DFT results

V_O–N pair near the Al₂O₃/Al₀.₂₅Ga₀.₇₅N(0001) heterointerface, 0.8 Å deep in a-Al₂O₃ on Ga-face Al₀.₂₅Ga₀.₇₅N (0001), interface 1 by TASK (remark: one site in one model; the glass itself may hold the carrier; the same calculation in HSE06 missed its lab check) -> transition level above valence band of Al0.25Ga0.75N (+1/0) 0.57 eV
near-interface N dangling bond with mixed back bonds (two Ga, one Al) for Si₃N₄ on polar-oriented Al₀.₂₅Ga₀.₇₅N, at a depth of 1.1 Å in Al₀.₂₅Ga₀.₇₅N, measured from interface 2 between its N face (000-1) and Si₃N₄ by r²SCAN (remark: one site in one model; the same calculation in HSE06 failed its lab check on Si and SiC) -> transition level above valence band of Al0.25Ga0.75N (0/-1) 1.08 eV